Computed values

r²SCAN+rVV10 run on chrisstanleyite (Pd₃Ag₂Se₄) finished: calculated density = 8.22 g/cc, energy above the convex hull of competing phases = -21 meV/atom, cohesive energy E_c = 3.70 eV per atom
r2SCAN run on ZrCuSiAs-type FeSrAsF finished: calculated density = 5.37 g/cc, energy above the convex hull of competing phases = -41 meV/atom, cohesive energy E_c = 4.59 eV per atom